r²SCAN+rVV10 predicts that RuPS [P213] has a first-step mass loss due to S release of 19.5 %.